Computed values

When TlPb2ScS4 (R-3m) is calculated with r²SCAN+rVV10, the theoretical band gap is 0.1 eV.